Calculated properties

Task: estimate the mBEEF result for a neutral P-on-Cr antisite defect (P<sub>Cr</sub>) in CrPO<sub>5</sub> (Cc) (periodic cell with 28 atoms).
Answer: computed largest spacing between adjacent energy levels near the Fermi level 1.162 eV and computed electronic gap between occupied and empty levels 1.162 eV

Q: What does mBEEF give for SrCa<sub>2</sub>N<sub>2</sub> (11-20) (P-3m1) (5.9 Å slab)?
A: The valence band maximum below the vacuum level is 3.01 eV.

Task: estimate the r2SCAN+SOC result for a Sn atom occupying a Si lattice site (Sn<sub>Si</sub>) in ZrSiP<sub>2</sub> (Pm) (25% Sn-doped).
Answer: D(E) averaged from about 0.4 eV below to about 0.4 eV above E<sub>F</sub> 0.071 states/eV per atom

Q: What does r2SCAN+SOC give for a Na atom occupying a Ca lattice site (Na<sub>Ca</sub>) (4-fold site) in Ca<sub>5</sub>Ga<sub>3</sub> (Fmmm) (substitution level 1/20) (remark: doubtful: it includes the strain energy of another functional's geometry)?
A: The ΔE<sub>sub</sub> is 0.62 eV.

Q: What does optB88-vdW give for Sc<sub>3</sub>As<sub>2</sub>Se (001) (Immm) (11.5 Å slab)?
A: The computed band-gap energy is 0.00 eV.

Q: What does PET-OMat-S+D3(BJ) (machine-learned potential) give for ZrSHBr (R3m) (remark: without LO-TO splitting)?
A: The top zone-centre optical mode is 1270 cm-1.

Task: estimate the DD-RSH-CAM result for a Li atom occupying a Na lattice site (Li<sub>Na</sub>) in RbNa<sub>2</sub>AuO<sub>2</sub> (Pnnm) (substitution level 1/16).
Answer: computed largest spacing between adjacent energy levels near the Fermi level 5.204 eV and computed electronic gap between occupied and empty levels 5.204 eV

Task: estimate the PBEsol+D3(BJ) result for CuGePS (R3m).
Answer: D(E) averaged from about 0.4 eV below to about 0.4 eV above E<sub>F</sub> 0.122 states/eV per atom

Q: What does HSE06 give for a neutral Te-on-Sb antisite defect (Te<sub>Sb</sub>) (site 4 of 4) in Sb<sub>4</sub>SeTe<sub>5</sub> (Imm2) (periodic cell with 30 atoms) (remark: doubtful: the cells may differ in a second way, such as a distortion that only some of them made, so their differences needn't come from the stated change)?
A: The D(E) averaged from about 0.4 eV below to about 0.4 eV above E<sub>F</sub> is 0.435 states/eV per atom.

Task: estimate the HSE12s result for Mg<sub>3</sub>HfNi<sub>4</sub> (P4/mmm).
Answer: D(E) averaged from about 0.4 eV below to about 0.4 eV above E<sub>F</sub> 0.454 states/eV per atom

Task: estimate the PBEsol result for a Se atom occupying a Bi lattice site (Se<sub>Bi</sub>) in Ba<sub>5</sub>Bi<sub>2</sub>O<sub>2</sub> (C2/m) (substitution level 1/8) (remark: doubtful: the moment doesn't fit the electron count, so bands are partly filled on this k-mesh).
Answer: total spin magnetic moment of the cell 0.887 μB and highest spin magnetic moment among all atomic sites 0.024 μB

Task: estimate the PBEsol result for a neutral native Ca interstitial (Ca<sub>i</sub>) in Ca<sub>2</sub>AlO<sub>4</sub> (I4/mmm) (periodic cell with 35 atoms).
Answer: D(E) averaged from about 0.4 eV below to about 0.4 eV above E<sub>F</sub> 0.615 states/eV per atom

Q: What does r2SCAN give for Cu<sub>5</sub>P<sub>2</sub> (010) (Ibam) (11.1 Å slab)?
A: The D(E) averaged from about 0.2 eV below to about 0.2 eV above E<sub>F</sub> is 0.309 states/eV per atom.

Q: What does r2SCAN+rVV10 give for YMoO4 (I41/amd)?
A: The magnetic moment is 0.17 μB/atom.

Q: What does HSE06 give for Cd substituting for In (site 4 of 5) in In7GaAs8 (Cm) (14.3% Cd)?
A: The computed largest spacing between adjacent energy levels near the Fermi level is 0.263 eV and the computed electronic gap between occupied and empty levels is 0.000 eV.

Q: What does HSE06 give for LaRu<sub>2</sub>Ge<sub>2</sub> (100) (I4/mmm) (6.4 Å slab)?
A: The work function is 4.11 eV.